crystal & system & theory & remark & out-of-plane polarization in the film's middle as a share of the bulk's [%] \\
\hline
a shorted capacitor of tetragonal (P4mm) PbTiO3 (001) between Pt(001) electrodes & 17 cation planes thick, ending in PbO, fcc Pt strained to fit the film, single domain, with Ba in place of all the outermost cations at its top interface, polarized away from the top interface & r²SCAN+rVV10 & not checked against measurements; an interface reacted & 93 \\
short-circuited SrRuO3/PbTiO3/SrRuO3 (001) capacitor with a tetragonal P4mm film and RuO2-terminated electrodes & 17 cation planes thick, ending in PbO, cubic perovskite SrRuO3 strained to fit the film, abrupt single-domain model, with Ba in place of all the outermost cations at its top interface, polarized toward the top interface & r²SCAN+rVV10 & not checked against measurements; carriers spilled into the film in r2SCAN+rVV10, so barriers and fields reflect a pinned band edge, not the interface & 54 \\